DFT results

- ErZn5 [P63/mmc]: DFT-r2SCAN Er 5d PDOS at EF (states/eV/Er atom) 0.72, Zn 3d PDOS at EF (states/eV/Zn atom) 0.007
- manganese iridium gallium boride Mn₂Ir₅GaB₂ [P4/mbm, #127]: DFT-r2SCAN shortest Ir–B distance 2.15 Å, shortest Ir–Ga distance 2.56 Å, shortest Mn–B distance 2.61 Å
- Ca-In-Ga compound CaInGa₄ [P6/mmm, #191]: DFT-r2SCAN imaginary part of the interband dielectric function at 0.5 eV 120, imaginary part of the interband dielectric function at 0.75 eV 82, imaginary part of the interband dielectric function at 1 eV 80, imaginary part of the interband dielectric function at 1.25 eV 47, imaginary part of the interband dielectric function at 1.5 eV 55, imaginary part of the interband dielectric function at 2 eV 31
- Cs3HF2 [I4/mmm]: r2SCAN+rVV10 shortest Cs–F distance 2.96 Å, shortest Cs–H distance 3.01 Å
- CsCl-type AuLu: DFT-r2SCAN (remark: metallic, and in good metals electrons carry most of the heat) bulk modulus divided by modulus of rigidity 2.61, longitudinal acoustic velocity 3.36 km s⁻¹, transverse sound velocity 1.69 km s⁻¹, mean acoustic wave velocity 1.89 km s⁻¹, Debye temperature 203 K, amorphous limit of the lattice thermal conductivity 0.48 W/(m·K)
- La2Y3Pt2 [C2/m]: DFT-r2SCAN (remark: metallic, and in good metals electrons carry most of the heat) bulk modulus divided by modulus of rigidity 2.05, longitudinal acoustic velocity 3.24 km s⁻¹, transverse sound velocity 1.76 km s⁻¹, mean acoustic wave velocity 1.96 km s⁻¹, Debye temperature 191 K, amorphous limit of the lattice thermal conductivity 0.40 W/(m·K)
- lanthanum molybdenum oxide LaMoO₄ [I4₁/a, #88]: r2SCAN+U shifted to the HSE06 gap RI at 589 nm (polarization ⊥ c) 2.28, refractive index at 589 nm for light polarized along c 2.14
- TlUCl4 [C2/c]: r2SCAN+U net magnetic moment μ 0.50 Bohr magnetons per atom
- Tl3Ce3PaSe8 [R-3m]: r2SCAN+rVV10 Ce spin moment magnitude (with SOC) 1.00 μ_B, Pa spin moment magnitude (with SOC) 0.85 μ_B, net spin moment with SOC 3.90 μB per formula unit
- sodium cerium neptunium sulfide Na₂CeNpS₄ [P2/m, #10]: DFT-r2SCAN electron density-of-states effective mass 1.1 mₑ, conduction-band effective DOS at room temperature 2.7e+19 cm^-3, energy of the next same-spin conduction band above the lowest conduction band 0.01 eV, hole DOS mass mdh 28 mₑ, Nv at room temperature 3.7e+21 cm^-3, energy separation to the next valence band of the same spin 0.43 eV
- WAlSi [I4mm]: DFT-r2SCAN worst-axis ρ0λ 23.0 ×10⁻¹⁶ Ω m²
- BaPdN [P42/mmc]: DFT-r2SCAN Ba 5d PDOS at EF (states/eV/Ba atom) 0.19, Pd 4d PDOS at EF (states/eV/Pd atom) 0.46, N 2p PDOS at EF (states/eV/N atom) 0.55
- La-Bi compound La₃Bi₇ [Cmmm, #65]: r2SCAN+rVV10 imaginary part of the interband dielectric function at 0.5 eV 92, imaginary part of the interband dielectric function at 0.75 eV 58, imaginary part of the interband dielectric function at 1 eV 42, imaginary part of the interband dielectric function at 1.25 eV 34, imaginary part of the interband dielectric function at 1.5 eV 27, imaginary part of the interband dielectric function at 2 eV 22
- Y-Ni-Bi compound Y₅NiBi₂ [Pnma, #62]: r2SCAN+rVV10 Y 4d electron count per atom (filled states) 2.1, Y 4d-band center vs. EF (occupied states) -1.82 eV, Ni 3d electron count per atom (filled states) 8.8, Ni 3d-band center vs. EF (occupied states) -2.14 eV, Bi 6s electron count per atom (filled states) 1.6, Bi 6s-band center vs. EF (occupied states) -11.47 eV
- Na₄KSbO₅ [C2/m, #12]: DFT-HSE06 calculated smallest direct gap 3.26 eV, calculated band gap with SOC 2.95 eV, calculated Eg^dir (with SOC) 3.26 eV
- Ce-Mg-Pd compound CeMgPd [P6̄2m, #189]: DFT-r2SCAN EFG tensor eigenvalue Vzz for Mg 0.55 ×10²¹ V/m², η of the EFG at Mg 0.41, absolute value of the nuclear quadrupole coupling constant of magnesium 2.64 MHz, highest zero-field quadrupole resonance frequency of the Mg nuclei 0.768 MHz
- In₃PtRhY₃Ge [P6̄, #174]: DFT-r2SCAN CIELAB lightness L* 76, colour parameter a* 1, b* 2, chroma C* 3
- lanthanum monosilicate (La₂SiO₅) [C2/c, #15]: r2SCAN shifted to the HSE06 gap long-wavelength refractive index 1.82, optical permittivity ε_opt 3.31, 589 nm refractive index 1.84, birefringence Δn at long wavelengths 0.032, birefringence (λ = 589 nm) 0.034, Abbe coefficient 50 [observed: La2SiO5 (P21/c): refractive index 1.875 (at 589 nm, greatest principal value)]
- V-Al compound VAl [Cmmm, #65]: DFT-r2SCAN unscreened free-carrier plasma energy ħω_p 3.22 eV, minimum unscreened ħω_p over polarizations 2.49 eV, lowest plasmon excitation energy 18.18 eV, solar absorptance at zero transmittance 46 %, visible light transmission (VLT) through a 10 nm film 18 %, width of the photon-energy range with hyperbolic dispersion 0.00 eV
- Na₂HF [R3̄m, #166]: DFT-r2SCAN calculated smallest direct gap 5.64 eV
- La2Pt [Cmc21]: DFT-r2SCAN shortest La–Pt distance 2.96 Å
- Mn-Ni-Pt compound MnNi₅Pt₂ [Pbam, #55]: DFT-r2SCAN Mn 3d PDOS at EF (states/eV/Mn atom) 0.22, Ni 3d PDOS at EF (states/eV/Ni atom) 0.89, Pt 5d PDOS at EF (states/eV/Pt atom) 0.34
- Fe-Co-Sn compound Fe₂CoSn₃ [Cmmm, #65]: DFT-r2SCAN net magnetic moment μ 1.11 Bohr magnetons per atom
- zirconium gold sulfide Zr₅Au₃S [P6₃/mcm, #193]: DFT-r2SCAN (remark: metallic, and in good metals electrons carry most of the heat) bulk modulus divided by modulus of rigidity 2.57, longitudinal acoustic velocity 4.56 km s⁻¹, transverse sound velocity 2.31 km s⁻¹, mean acoustic wave velocity 2.59 km s⁻¹, Debye temperature 286 K, amorphous limit of the lattice thermal conductivity 0.70 W/(m·K)
- strontium calcium copper selenide SrCaCuSe₃ [Cmcm, #63]: r2SCAN+rVV10 λ at the reflectance dip 650 nm, minimum reflectance of the dip 6 %
- lithium metaperiodate (LiIO₄) [P2₁/c, #14]: r2SCAN shifted to the HSE06 gap direct absorption edge (α = 1 μm⁻¹) 4.44 eV, calculated onset–gap separation (E_onset − E_gap) 0.23 eV, direct absorption edge (α = 10 μm⁻¹) 4.87 eV, 589 nm absorption coefficient due to k-conserving transitions 0.00 per μm, ideal solar cell efficiency for a 0.5 μm thick absorber with direct absorption only 0.0 %
- Ag3Au4In [I4/mmm]: DFT-r2SCAN calculated energy gap 0.00 eV
- IrN2 [P21/c]: DFT-r2SCAN calculated Eg^dir (with SOC) 1.03 eV
- calcium iridium gallium arsenide CaIr₂GaAs [P4/nmm, #129]: DFT-r2SCAN CIELAB lightness L* 75, colour parameter a* 3, b* -3, chroma C* 4
- CeCo4B4-type erbium rhodium boride: DFT-r2SCAN Re(ε) at 633 nm -0.55, Im(ε) at 633 nm 20
- BiScP₂O₈ [P3̄m1, #164]: DFT-HSE06 calculated smallest direct gap 5.24 eV, calculated band gap with SOC 4.24 eV, calculated Eg^dir (with SOC) 4.25 eV
- rubidium cobalt scandium chloride RbCoScCl₆ [C2, #5]: r2SCAN+U+rVV10 shifted to the HSE06 gap direct absorption edge (α = 1 μm⁻¹) 4.63 eV, calculated onset–gap separation (E_onset − E_gap) 0.14 eV, direct absorption edge (α = 10 μm⁻¹) 5.22 eV, 589 nm absorption coefficient due to k-conserving transitions 0.00 per μm, ideal solar cell efficiency for a 0.5 μm thick absorber with direct absorption only 0.0 %